First-principles data

r2SCAN+U predicts that bismuth iron gallium oxide (Bi₂FeGaO₆) [#1] has a n(Bi 6s) per atom summed over filled states of 1.7, a Bi 6s-band center vs. VBM (occupied states) of -8.36 eV, a n(Bi 6p) per atom summed over filled states of 1.4, a Bi 6p-band center vs. VBM (occupied states) of -3.48 eV, a n(Fe 3d) per atom summed over filled states of 5.7 and a Fe 3d-band center vs. VBM (occupied states) of -5.40 eV.

r2SCAN+U+rVV10 gives RbBiNiCl6 [P312] a n(Rb 4p) per atom summed over filled states of 6.0, a Rb 4p-band center vs. VBM (occupied states) of -8.78 eV, a n(Bi 6s) per atom summed over filled states of 2.0, a Bi 6s-band center vs. VBM (occupied states) of -8.68 eV, a n(Bi 6p) per atom summed over filled states of 1.8 and a n(Ni 3d) per atom summed over filled states of 8.2.